Computed values

When an F atom (bonded to Al of the surface; one of 2 alike) of reacted NF3 (split into N (on Al) and 3 × F (on Al)) on pristine aluminum (111) substrate (surface concentration Γ = 0.91 nm⁻²) is calculated with r2SCAN+rVV10 (remark: other products may be lower), the interatomic distance of the F-Al bond (adsorbate to substrate) is 1.66 Å and the vertical distance above the highest heavy atom of the adsorbate-free surface is 2.7 Å.